Computed values

At the HSE06@PBE level, a 2D form of monoclinic W$_{2}$Mo$_{2}$S$_{5}$Se$_{3}$ in Cm, #8 (layer count 2) shows a calculated electronic band gap of 1.71 eV.

At the PBEsol level, a neutral yttrium antisite on the hafnium site (next to 2 Co) in orthorhombic Y-Hf-Co-Hg compound Y$_{3}$Hf$_{3}$CoHg$_{2}$ in Amm2, #38 (27-atom supercell) shows a near-Fermi-level density of states (DOS, window half-width ≈ 0.4 eV) of 1.125 states/eV per atom.

According to PBEsol, rhombohedral Cd$_{2}$SSe (11-20) in R3m, #160 (film 4.2 angstroms in thickness) has a surface energy per unit area of 0.32 J m⁻².

In the lab, TiS (P63/mmc) shows a = 3.28, c = 6.421 Å (NiAs type) and a density of 4.46 g/cm³. At the PBEsol level, NiAs-type TiS shows an a-axis length of 3.207 Å, a cell length c of 6.412 Å, a D$_{calc}$ of 4.648 g/cm3, an average nearest-neighbor distance ⟨d$_{NN}$⟩ of 2.449 Å and a smallest interatomic separation of 2.449 Å.

According to HSE06, a neutral indium antisite on the aluminum site (site 3 of 3) in monoclinic scandium indium aluminum nitride (Sc$_{2}$In$_{3}$Al$_{3}$N$_{8}$) in Cm, #8 (32-atom supercell) has a calculated maximum gap around the Fermi energy of 2.647 eV and a calculated ε(lowest unoccupied) − ε(highest occupied) of 2.647 eV.

According to LDA, a neutral N interstitial in HfZr2N3 in P-3m1 (24-atom cell) has a near-Fermi-level density of states (DOS, window half-width ≈ 0.4 eV) of 0.253 states/eV per atom.

Measurements on ZrO2 (P42/nmc) find an electronic permittivity of 4.9 (tetragonal, orientation average). Measurements on ZrO2 (baddeleyite, P21/c) find a size of the birefringence of 0.07 (single crystal, at 589 nm). Measurements on ZrO2 (tetragonal, P42/nmc) find a refractive index of 2.05 (film, visible region, approximate). According to PBEsol, t-ZrO$_{2}$ has an average electronic part of the relative permittivity of 5.595, a direction-averaged n(0) of 2.365 and an extraordinary minus ordinary refractive index of -0.126.

At the HSE06@PBE level, a (11-20) slab of rhombohedral gallium sulfide (Ga$_{2}$S$_{3}$) in R-3, #148 (film 9.3 angstroms in thickness) (remark: doubtful: the cells may differ in a second way, such as a distortion that only some of them made, so their differences needn't come from the stated change) shows a CBM depth below vacuum of 4.91 eV.

According to PBEsol, Zr2AlN in P63/mmc has a near-Fermi-level density of states (DOS, window half-width ≈ 0.2 eV) of 0.383 states/eV per atom.

According to r²SCAN, the (100) surface of RuCuAl4 in I422 (5.9 Å film) has an average nearest-neighbor distance ⟨d$_{NN}$⟩ of 2.456 Å, a distance between the top and bottom atomic planes of the slab of 4.433 Å and a smallest interatomic separation of 2.439 Å.

At the PBE+D3(BJ) level, trigonal Mo$_{4}$S$_{6}$SeTe in P3m1, #156 shows a calculated maximum gap around the Fermi energy of 0.274 eV and a calculated ε(lowest unoccupied) − ε(highest occupied) of 0.274 eV.

At the r²SCAN+D3(BJ)-ATM level, a neutral Al interstitial in GaAlN2 in Cm (36-atom cell, from the pure elements) (remark: doubtful: it includes the strain energy of another functional's geometry) shows an energy of formation of 7.59 eV.

At the r²SCAN level, hafnium replacing platinum in a sheet of platinum selenide (PtSe$_{2}$) (1 of 12 replaced) shows a substitutional energy of -2.73 eV.

According to LAK, monoclinic Pb$_{4}$Sn$_{2}$S$_{4}$TeSe in C2, #5 has an E$_{form}$ of -0.58 eV atom⁻¹.

According to PBEsol, zinc replacing silicon in tetragonal platinum silicide (Pt$_{2}$Si) in I4/mmm, #139 (1 of 8 replaced) has a near-Fermi-level density of states (DOS, window half-width ≈ 0.4 eV) of 0.268 states/eV per atom.

At the PBEsol level, monoclinic Cd$_{3}$ZnS$_{2}$Se$_{2}$ (010) in Cm, #8 (film 6.2 angstroms in thickness) shows an ionization potential (IP) of 5.97 eV.